| Compound | System | Method | Calculated minimum direct band gap [eV] |
|---|---|---|---|
| LT-PtTiGe | -1.5% (110) biaxial strain | HSE | 2.500 |